According to r2SCAN meta-GGA, a Ga atom (bonded to 4 O; 2.64 Å from the defect) at interstitial H (charge -1; as H on metal; nearest metals Ga at 1.6 Å, Ga at 2.6 Å, In at 2.7 Å, Zn at 2.9 Å and Ga at 3.0 Å) in amorphous InGaZnO4 (a-InGaZnO4) (remark: not checked against measurements; a learned potential made the glass; usually not the lowest form at this charge; without the cell's charged background, about 0.2 eV higher per unit of positive charge; with the core hole its sign may differ) has an initial-state Ga 1s core-level binding energy shift relative to the Ga average in the defect-free film of 0.08 eV and a change in the atom's initial-state Ga 1s binding energy on introducing the defect of -0.08 eV.
According to r2SCAN meta-GGA, a Ga atom (bonded to 4 O; 3.05 Å from the defect) at interstitial H (charge -1; as a hydroxyl; nearest metals Zn at 2.2 Å, Ga at 2.3 Å, Zn at 2.5 Å, Zn at 2.6 Å and Zn at 2.7 Å) in amorphous gallium zinc oxide with an atomic Ga:Zn ratio of 1:5 (remark: not checked against measurements; a learned potential made the glass; metals trap two of the electrons, and in HSE06 such forms are almost never as stable as charge +1; includes a lasting rearrangement of the glass; without the cell's charged background, about 0.2 eV higher per unit of positive charge; with the core hole its sign may differ) has an initial-state Ga 1s core-level binding energy shift relative to the Ga average in the defect-free film of -0.07 eV and a change in the atom's initial-state Ga 1s binding energy on introducing the defect of 0.23 eV.
According to r2SCAN meta-GGA, a Ga atom (bonded to 5 O; to 4 O without the defect; 2.58 Å from the defect) at interstitial H (charge -1; as H on metal; nearest metals In at 1.9 Å, In at 2.0 Å, Ga at 2.6 Å, In at 2.9 Å and Ga at 3.4 Å) in amorphous In-Ga oxide (In:Ga = 1:1) (remark: not checked against measurements; a learned potential made the glass; usually not the lowest form at this charge; includes a lasting rearrangement of the glass; without the cell's charged background, about 0.2 eV higher per unit of positive charge; with the core hole its sign may differ) has an initial-state Ga 1s core-level binding energy shift relative to the Ga average in the defect-free film of 0.24 eV and a change in the atom's initial-state Ga 1s binding energy on introducing the defect of 0.27 eV.
At the r2SCAN meta-GGA level, a Ga atom (with a share of the trapped electrons; neighbours O at 1.90, 1.92 and 1.95 Å; nearest metal Ga at 2.40 Å; 1.79 Å from the defect) at an O vacancy holding one H (charge -1; as H on metal; the missing O was bonded to 3 Ga; nearest metals Ga at 1.6 Å, Ga at 1.8 Å, Ga at 2.1 Å, Ga at 3.4 Å and Ga at 3.6 Å) in non-crystalline In–Ga–Zn oxide with [In]:[Ga]:[Zn] = 1:3:2 (remark: not checked against measurements; a learned potential made the glass; metals trap two of the electrons, and in HSE06 such forms are almost never as stable as charge +1; without the cell's charged background, about 0.2 eV higher per unit of positive charge; with the core hole its sign may differ) shows an initial-state Ga 1s core-level binding energy shift relative to the Ga average in the defect-free film of -0.19 eV and a change in the atom's initial-state Ga 1s binding energy on introducing the defect of -0.60 eV.
According to r2SCAN meta-GGA, a Ga atom (neighbours O at 1.86, 1.90 and 1.91 Å; H at 1.59 Å; nearest metal Zn at 2.90 Å; 1.59 Å from the defect) at an O vacancy holding two H (charge +2; as one H on metal and a hydroxyl; the missing O was bonded to 1 Ga and 3 Zn; nearest metals Ga at 1.8 Å, Zn at 2.1 Å, Zn at 2.3 Å, Zn at 2.8 Å and Zn at 3.3 Å) in non-crystalline In–Ga–Zn oxide with [In]:[Ga]:[Zn] = 1:3:6 (remark: not checked against measurements; a learned potential made the glass; the structure isn't a minimum in HSE06; without the cell's charged background, about 0.2 eV higher per unit of positive charge; with the core hole its sign may differ) has an initial-state Ga 1s core-level binding energy shift relative to the Ga average in the defect-free film of 0.59 eV and a change in the atom's initial-state Ga 1s binding energy on introducing the defect of 0.28 eV.
At the r2SCAN meta-GGA level, a Ga atom (bonded to 4 O; 2.58 Å from the defect) at an O vacancy holding one H (charge +1; as H on metal; the missing O was bonded to 3 Ga; nearest metals Ga at 1.7 Å, Ga at 2.5 Å, Ga at 2.6 Å, Ga at 3.6 Å and Ga at 3.6 Å) in amorphous Ga2O3 (remark: not checked against measurements; a learned potential made the glass; includes a lasting rearrangement of the glass; without the cell's charged background, about 0.2 eV higher per unit of positive charge; with the core hole its sign may differ) shows an initial-state Ga 1s core-level binding energy shift relative to the Ga average in the defect-free film of 0.26 eV and a change in the atom's initial-state Ga 1s binding energy on introducing the defect of 0.01 eV.
At the r2SCAN meta-GGA level, a Ga atom (bonded to 4 O; to 5 O without the defect; 2.21 Å from the defect) at an O vacancy (charge +2; the missing O was bonded to 1 In, 2 Ga and 1 Zn; nearest metals In at 2.2 Å, Ga at 2.2 Å, Ga at 2.4 Å, Zn at 3.1 Å and Ga at 3.2 Å) in non-crystalline In–Ga–Zn oxide with [In]:[Ga]:[Zn] = 4:2:3 (remark: not checked against measurements; a learned potential made the glass; the structure isn't a minimum in HSE06; without the cell's charged background, about 0.2 eV higher per unit of positive charge; with the core hole its sign may differ) shows an initial-state Ga 1s core-level binding energy shift relative to the Ga average in the defect-free film of -0.18 eV and a change in the atom's initial-state Ga 1s binding energy on introducing the defect of 0.08 eV.
According to r2SCAN meta-GGA, a Ga atom (bonded to 4 O; 3.30 Å from the defect) (the lower in shift of 2 such) at an O vacancy (charge +2; the missing O was bonded to 4 Ga; nearest metals Ga at 2.1 Å, Ga at 2.1 Å, Ga at 2.1 Å, Ga at 2.2 Å and Ga at 3.3 Å) in amorphous indium gallium oxide with an atomic In:Ga ratio of 1:2 (remark: not checked against measurements; a learned potential made the glass; without the cell's charged background, about 0.2 eV higher per unit of positive charge; with the core hole its sign may differ) has an initial-state Ga 1s core-level binding energy shift relative to the Ga average in the defect-free film of -0.30 eV and a change in the atom's initial-state Ga 1s binding energy on introducing the defect of -0.34 eV.
According to r2SCAN meta-GGA, a Ga atom (neighbours O at 1.82, 1.82 and 1.82 Å; H at 1.66 Å; nearest metal Zn at 3.10 Å; 1.66 Å from the defect) at an O vacancy holding two H (charge 0; as two H on metals; the missing O was bonded to 2 In and 1 Ga; nearest metals Ga at 1.8 Å, In at 2.1 Å, Zn at 3.0 Å, In at 3.2 Å and Zn at 3.4 Å) in amorphous In-Ga-Zn oxide (In:Ga:Zn = 5:1:6) (remark: not checked against measurements; a learned potential made the glass; includes a lasting rearrangement of the glass; with the core hole its sign may differ) has an initial-state Ga 1s core-level binding energy shift relative to the Ga average in the defect-free film of 0.42 eV and a change in the atom's initial-state Ga 1s binding energy on introducing the defect of 0.21 eV.
At the r2SCAN meta-GGA level, a Ga atom (bonded to 5 O; to 4 O without the defect; 3.73 Å from the defect) at an O vacancy (charge 0; the missing O was bonded to 3 In and 1 Ga; nearest metals Ga at 1.5 Å, In at 1.8 Å, In at 2.4 Å, In at 3.3 Å and Ga at 3.3 Å) in amorphous indium gallium oxide with an atomic In:Ga ratio of 3:1 (remark: not checked against measurements; a learned potential made the glass; with the core hole its sign may differ) shows an initial-state Ga 1s core-level binding energy shift relative to the Ga average in the defect-free film of 0.35 eV and a change in the atom's initial-state Ga 1s binding energy on introducing the defect of 0.29 eV.
According to r2SCAN meta-GGA, a Ga atom (neighbours O at 1.83, 1.86, 1.86 and 1.86 Å; nearest metal Zn at 3.02 Å) in non-crystalline In–Ga–Zn oxide with [In]:[Ga]:[Zn] = 2:1:2 (defect-free, quenched sample 2) (remark: not checked against measurements; a learned potential made the glass) has an initial-state Ga 1s core-level binding energy shift relative to the Ga average in the defect-free film of -0.02 eV.
According to r2SCAN meta-GGA, a Ga atom (neighbours O at 1.83, 1.85, 1.86 and 1.89 Å; nearest metal In at 3.21 Å) in non-crystalline In–Ga–Zn oxide with [In]:[Ga]:[Zn] = 10:1:1 (defect-free, quenched sample 3) (remark: not checked against measurements; a learned potential made the glass) has an initial-state Ga 1s core-level binding energy shift relative to the Ga average in the defect-free film of 0.05 eV.
According to r2SCAN meta-GGA, a Ga atom (bonded to 4 O; 3.71 Å from the defect) at an O vacancy holding one H (charge -1; as H on metal; the missing O was bonded to 3 Ga; nearest metals Ga at 1.9 Å, Ga at 2.0 Å, Ga at 2.6 Å, Ga at 3.2 Å and Ga at 3.4 Å) in amorphous In-Ga oxide (In:Ga = 1:5) (remark: not checked against measurements; a learned potential made the glass; metals trap two of the electrons, and in HSE06 such forms are almost never as stable as charge +1; without the cell's charged background, about 0.2 eV higher per unit of positive charge; with the core hole its sign may differ) has an initial-state Ga 1s core-level binding energy shift relative to the Ga average in the defect-free film of -0.30 eV and a change in the atom's initial-state Ga 1s binding energy on introducing the defect of -0.09 eV.
According to r2SCAN meta-GGA, a Ga atom (neighbours O at 1.81, 1.82 and 1.91 Å; H at 1.57 Å; nearest metal Ga at 2.85 Å; 1.57 Å from the defect) at an O vacancy holding two H (charge 0; as two H on metals; the missing O was bonded to 1 In, 1 Ga and 2 Zn; nearest metals In at 1.9 Å, Ga at 2.0 Å, Zn at 2.1 Å, Zn at 2.2 Å and Zn at 3.6 Å) in non-crystalline In–Ga–Zn oxide with [In]:[Ga]:[Zn] = 2:1:1 (remark: not checked against measurements; a learned potential made the glass; with the core hole its sign may differ) has an initial-state Ga 1s core-level binding energy shift relative to the Ga average in the defect-free film of 0.16 eV and a change in the atom's initial-state Ga 1s binding energy on introducing the defect of 0.24 eV.
According to r2SCAN meta-GGA, a Ga atom (bonded to 5 O; 3.36 Å from the defect) at interstitial H (charge -1; as H on metal; nearest metals Ga at 1.5 Å, Zn at 1.7 Å, Ga at 2.9 Å, Ga at 3.3 Å and Ga at 3.4 Å) in non-crystalline In–Ga–Zn oxide with [In]:[Ga]:[Zn] = 1:4:1 (remark: not checked against measurements; a learned potential made the glass; usually not the lowest form at this charge; without the cell's charged background, about 0.2 eV higher per unit of positive charge; with the core hole its sign may differ) has an initial-state Ga 1s core-level binding energy shift relative to the Ga average in the defect-free film of -0.41 eV and a change in the atom's initial-state Ga 1s binding energy on introducing the defect of 0.07 eV.
At the r2SCAN meta-GGA level, a Ga atom (bonded to 4 O; 3.83 Å from the defect) at an O vacancy (charge 0; the missing O was bonded to 2 In and 2 Zn; nearest metals In at 1.7 Å, Zn at 2.1 Å, In at 2.2 Å, Zn at 2.6 Å and Ga at 3.2 Å) in non-crystalline In–Ga–Zn oxide with [In]:[Ga]:[Zn] = 3:1:1 (remark: not checked against measurements; a learned potential made the glass; with the core hole its sign may differ) shows an initial-state Ga 1s core-level binding energy shift relative to the Ga average in the defect-free film of 0.19 eV and a change in the atom's initial-state Ga 1s binding energy on introducing the defect of 0.09 eV.
At the r2SCAN meta-GGA level, a Ga atom (bonded to 4 O; 3.69 Å from the defect) at an O vacancy holding two H (charge 0; as two H on metals; the missing O was bonded to 3 Ga; nearest metals Ga at 1.6 Å, Ga at 2.0 Å, Ga at 2.1 Å, Ga at 3.5 Å and Ga at 3.5 Å) in amorphous Ga-Zn oxide (Ga:Zn = 5:1) (remark: not checked against measurements; a learned potential made the glass; with the core hole its sign may differ) shows an initial-state Ga 1s core-level binding energy shift relative to the Ga average in the defect-free film of 0.38 eV and a change in the atom's initial-state Ga 1s binding energy on introducing the defect of 0.11 eV.
According to r2SCAN meta-GGA, a Ga atom (bonded to 4 O; 3.93 Å from the defect) at an O vacancy holding two H (charge 0; as two H on metals; the missing O was bonded to 2 Ga and 1 Zn; nearest metals Ga at 1.8 Å, Zn at 2.0 Å, Zn at 2.5 Å, Zn at 2.6 Å and Zn at 3.5 Å) in amorphous gallium zinc oxide with an atomic Ga:Zn ratio of 1:2 (remark: not checked against measurements; a learned potential made the glass; includes a lasting rearrangement of the glass; with the core hole its sign may differ) has an initial-state Ga 1s core-level binding energy shift relative to the Ga average in the defect-free film of -0.17 eV and a change in the atom's initial-state Ga 1s binding energy on introducing the defect of -0.26 eV.
According to r2SCAN meta-GGA, a Ga atom (bonded to 4 O; 3.47 Å from the defect) at an O vacancy (charge 0; the missing O was bonded to 2 Ga and 1 Zn; nearest metals Ga at 1.4 Å, Ga at 1.6 Å, Zn at 1.7 Å, Ga at 3.1 Å and Ga at 3.5 Å) in non-crystalline In–Ga–Zn oxide with [In]:[Ga]:[Zn] = 1:1:4 (remark: not checked against measurements; a learned potential made the glass; with the core hole its sign may differ) has an initial-state Ga 1s core-level binding energy shift relative to the Ga average in the defect-free film of 0.30 eV and a change in the atom's initial-state Ga 1s binding energy on introducing the defect of -0.03 eV.